Calculated properties

compound; case; method; remark; result
(EtCp)Al(N(CH3)2)2 on Al/Ru-terminated RuAl(110); -; rev-vdW-DF2; "this method missed its lab check on binding energies; an adsorbate's ring lies on the surface, and has nearly left its metal"; "harmonic Gibbs free energy of adsorption at 10 Pa and 200 °C -2.39 eV; harmonic Gibbs free energy of adsorption at 10 Pa and 300 °C -2.00 eV; harmonic Gibbs free energy of adsorption at 10 Pa and 400 °C -1.62 eV"
slab model of the monoclinic HfO2 (-111) surface (P21/c, free-standing, 6 cation layers); no surface passivation, Gd incorporated on Hf sites of the second cation layer from the top, 2 per 44 Å² cell along with 1 oxygen vacancy; one-shot HSE06 on r2SCAN+rVV10 orbitals and geometries; "not checked against measurements; includes a move of the O vacancy to the surface; the k-mesh can miss a band edge; 4f levels left out"; EEA at the dopant-side face 1.76 eV
amorphous In-Ga-Zn oxide (In:Ga:Zn = 1:1:4); "Ga atom (bonded to 4 O; 3.01 Å from the defect) at interstitial H (charge -1; as H on metal; nearest metals Zn at 1.6 Å, Zn at 1.7 Å, Ga at 3.0 Å, Ga at 3.1 Å and Zn at 3.6 Å)"; r2SCAN; "not checked against measurements; a learned potential made the glass; usually not the lowest form at this charge; without the cell's charged background, about 0.2 eV higher per unit of positive charge; with the core hole its sign may differ"; "Ga 1s binding energy shift in the initial-state approximation, relative to the Ga mean in the pristine film -0.04 eV; initial-state chemical shift of the Ga 1s XPS binding energy from the same atom's defect-free value 0.01 eV"
Ti(N(CH3)2)4* ⟶ Ti(N(CH3)2)3* + N(CH3)2* over Si/Ti-terminated Ti5Si3(0001); -; optB88-vdW//rev-vdW-DF2; "this method puts whole depositions too far uphill; the program warned about an electronic state"; surface reaction energy ΔE, each adsorbate in its own cell -1.11 eV
near-interface V_O–S defect in the m-HfO2(001)/a-SiO2 stack; at a depth of 0.7 Å in monoclinic HfO2 from interface 1; HSE06; "one site in one model; this method missed its lab check"; isotropic hyperfine coupling constant A_iso of the 33S nucleus with the most spin density, charge state +3 47.2 MHz
initially clean asymmetric-dimer Si(100)-p(2×2) with Cl added to a coverage of 8.5 × 10¹⁴ atoms/cm²; recoil ejection of Cl from the surface, kick along the outward normal to the Cl atom, which has 1 Cl-Si bond to the surface and is outermost, 1.18 nm² cell at 0 K, one trajectory after a recoil of 4.509 eV, the departing fragment being the kicked atoms with any ligands that hung on them, less any that have broken away; r2SCAN molecular dynamics; may be off, as the trajectory didn't conserve energy well; normal-component kinetic energy of the leaving fragment at 306.46 fs 0.10 eV
the reaction AlI* → Al* + I* on Al-terminated Al3Ta(110) precovered with 17.2 Al per nm²; 1.4 nm² cell; optB88-vdW//rev-vdW-DF2; this method puts whole depositions too far uphill; surface reaction energy ΔE, each adsorbate in its own cell 0.09 eV
a-Ga2O3; reaction Ga-O + HCl → Ga-Cl + H-O of one molecule with one Ga-O bond, scission of a representative 1.85 Å bond, with 4 O around the attacked gallium and 3 Ga around the leaving oxygen, whose other bonds lie 113° and 130° from it; r2SCAN on r2SCAN+rVV10 geometries; "the same calculation in r2SCAN+rVV10 missed its lab check on reaction energies; a learned potential made the glass; other bonds change too; the search is unsure in glasses with a metal; the molecule falls apart with no barrier; the attacked bond doesn't fully break; includes a lasting rearrangement of the glass"; net reaction energy E_rxn (reference: molecule in vacuum and empty glass matrix, negative values favorable) 0.67 eV